Calculated properties

Within r2SCAN+rVV10, methanethiol adsorbed on a-SiO₂ slab with 4.1 surface OH per nm² (slab cell with a surface area of 1.45 nm²) (remark: one patch of a glass that a learned potential made; the slab has a lower form) is found to have a Δμz of the cell on adsorption, with z along the outward normal and positive meaning positive end outward of -0.08 e Å, a zero-point vibrational energy correction to E_ads of 0.04 eV and a ΔS_ads (harmonic, 250 °C, 1 bar) of -139 J/(mol K).